First-principles data

Task: estimate the HSE06 hybrid DFT result for a W vacancy neighboring Mo on the W site in 2H-tungsten disulfide (P63/mmc) (remark: another spin is within 0.1 eV).
Answer: M_tot (q = -2) 2 μB

Task: estimate the r2SCAN meta-GGA result for the (210) surface of La5Ir4Sn10 (P4/mbm) (ending in Sn (out of LaSn) over LaIrSn (out of LaIr2Sn2) and LaSn and, on the other side, ending in IrSn (out of LaIr2Sn2) over La (out of LaSn) and LaSn2).
Answer: mean specific surface energy 1.15 J m-2 and mean tensile surface stress τ (in-plane average) 0.6 N/m